First-principles data

HZO (No. 2), Ga_Hf center, alloy with an ordered atomic arrangement by r2SCAN with HSE06 band edges (remark: a further charge may be stable; this method missed its lab check) -> highest thermodynamically stable charge state 1 e, lower end of the stable charge-state range -1 e
trigonal silica (No. 152), (10-10) surface plane, α-quartz structure, 17.0 Å slab, a corrugated cut whose sides interlock by 1.15 Å, with O outermost on both sides, reconstructed in a cell of 7.31 × 7.31 Å at 96° by r²SCAN (remark: the slab may have begun to change phase, so it may depend on the thickness; may depend on the slab's thickness; may be a surface state) -> ionisation potential, lower of its 2 distinct values 8.43 eV, ionisation potential, upper of its 2 distinct values 8.53 eV